Calculated properties

MoO(SO₄) in P2₁/m (temperature: 100) was studied in HSE06 (remark: without scattering by spins), where its maximum directional lattice thermal conductivity κ_lat at T = 100 K (BTE with HSE06 force constants) equals 15.45 W/m-K, its isotopically pure mean κ_L at 100 K (HSE06, BTE) equals 11.34 W/m-K, its κ_lat (a axis, 100 K, HSE06 BTE) equals 15.42 W/m-K, its κ_L along b at 100 K (BTE, HSE06) equals 11.14 W/m-K and its lattice part of the thermal conductivity parallel to c at 100 K (Boltzmann transport theory, HSE06 hybrid DFT) equals 6.73 W/m-K.
CuBO3 in Pnma (temperature: 100) was studied in HSE06, where its maximum directional lattice thermal conductivity κ_lat at T = 100 K (BTE with HSE06 force constants) equals 15.87 W/m-K, its isotopically pure mean κ_L at 100 K (HSE06, BTE) equals 14.41 W/m-K, its 4ph share of the total scattering rate of heat-carrying phonons at 100 K (HSE06 phonon BTE) equals 24.8 %, its κ-weighted median phonon MFP (HSE06, BTE, 100 K) equals 176.3 nm, its κ_lat (a axis, 100 K, HSE06 BTE) equals 11.68 W/m-K and its κ_L along b at 100 K (BTE, HSE06) equals 15.87 W/m-K.